DFT results

At the optB88-vdW level, Ti₆Ir₇Al₁₆ (Fm3̄m) (remark: doubtful: it includes the strain energy of another functional's geometry) shows a ΔHf of -0.77 eV/atom.
According to PET-OMAD-S (machine-learned potential), Sr₂Ir₂Sn (C2/c) has a ΔHf of -0.45 eV/atom.
In the lab, Mg2Ge (Fm-3m) shows a formation enthalpy of -115 kJ/mol (CaF2 type (C1), 298 K). According to r²SCAN, antifluorite Mg₂Ge has a ΔHf of -0.35 eV/atom.
According to HSE, ZnCdSiF8 (Cm) has a ΔHf of -2.75 eV/atom.
At the PET-MAD-S 1.6 (machine-learned potential) level, MgIr₄ (I4/m) shows a ΔHf of -0.14 eV/atom.
At the r²SCAN level, K₃NaNb₄O₁₂ (Im3̄m) shows a ΔHf of -2.80 eV/atom.
According to PET-OMat-S (machine-learned potential), Cu₃Ru₃NbIr (P3m1) has a ΔHf of 0.04 eV/atom.
According to GGA-PBEsol, MgHfZrAg (P4mm) has a ΔHf of -0.12 eV/atom.